| Crystal | Case | Method | On-site force constant of Nb (softest direction) [eV/Å²] | On-site force constant of Nb (intermediate direction) [eV/Å²] | On-site force constant of Nb (stiffest direction) [eV/Å²] |
|---|---|---|---|---|---|
| wurtzite GaN | Nb_Ga center, +1 charge state with 1 unpaired e⁻ | r2SCAN meta-GGA | 16.4 | 17.8 | 32.1 |